| compound | case | theory | remark | result |
|---|---|---|---|---|
| interstitial C near the SiO$_{2}$/4H-SiC interfaces on both polar faces (model 3) | 3.6 Å into the 4H-SiC from interface 2, the C face, (000-1), of 4H-SiC against SiO2, bonded to 1 C + 3 Si at charge +2, bonded to 1 C + 3 Si at charge -2, Fermi level at the VBM of 4H-SiC, against graphite | HISS | one site in one model; includes a wider rearrangement of the stack; not converged with the cell's size; its depth differs with its charge; not checked against measurements | ΔH$_{f}$ (q = -2) 10.98 eV |
| free-standing (100) slab of polar orthorhombic (Pca21) ZrO$_{2}$ with 6 cation layers | polar axis: c, supercell: 1×2 (51 Å²), surfaces: bare, defects per supercell: 2 Sc_Zr + 1 V_O, dopant position: outermost cation layer | r²SCAN+rVV10 | not checked against measurements; the doped film is only metastable | average change in bond vectors upon doping, cation layer 1 counted from the surface near the dopants 0.53 Å; average change in bond vectors upon doping, cation layer 2 counted from the surface near the dopants 0.11 Å; average change in bond vectors upon doping, cation layer 3 counted from the surface near the dopants 0.04 Å; average change in bond vectors upon doping, cation layer 4 counted from the surface near the dopants 0.01 Å; average change in bond vectors upon doping, cation layer 5 counted from the surface near the dopants 0.01 Å; average change in bond vectors upon doping, cation layer 6 counted from the surface near the dopants 0.01 Å |
| gaseous Pt2(CO)2Cl4 in the saturated vapor over solid Pt2(CO)2Cl4 | molecular solid crystallizing in P42/m, primitive cell containing 2 formula units | r²SCAN-D4//rev-vdW-DF2 | the same calculation in rev-vdW-DF2 missed its lab check on differences between like compounds; melting and decomposition are ignored; this method overstates metal-organics' vapor pressures, on average over tenfold | equilibrium mole fraction at the temperature corresponding to a vapor pressure of 1 mmHg 1 |
| baddeleyite (ZrO$_{2}$) | F–F defect pair (F$_{O}$–F$_{O}$), charge +1, spin 1/2, on the O site with 3 Zr at a mean 2.09 Å and the O site with 3 Zr at a mean 2.09 Å, about C1 symmetry, nucleus: Zr with 5 O at 2.11 to 2.20 Å and 2 F at 2.21 Å, with the most spin | HSE06 | - | spin density integrated over the atom's Voronoi cell 0.437 electrons; spin-up minus spin-down s occupation in the atom's PAW sphere 0.035 electrons; atomic d spin population ρ$_{d}$ (PAW sphere) 0.332 electrons; f-orbital spin population in the atom's PAW sphere 0.001 electrons |